First-principles data

r²SCAN+rVV10 run on CsGdZnSe3 (010) surface [Cmcm, no. 63] finished: E_vac − E_VBM = 3.22 eV
HSEsol run on Cu16Be7SnGe8Te32 [P-4, no. 81] finished: magnetic moment = 0.00 Bohr magnetons per atom
PBEsol run on SrZr2N3 (0001) surface [P-3m1, no. 164] finished: work function φ = 3.01 eV
r2SCAN run on SrSn5As4 [P2/m, no. 10], interstitial H atom finished: H binding energy (one added atom) = -0.76 eV, ΔV on adding one H atom = 7.8 Å^3, change in total cell magnetisation on addition of one hydrogen atom = 0.00 μB